DFT results

Q: What does binary-encounter-Bethe (BEB) theory on Hartree-Fock orbitals with an ωB97M-V threshold give for gaseous C6H6 (name: benzene) (remark: not checked against measurements)?
A: The electron energy at the peak of the ionization cross section is 74 eV.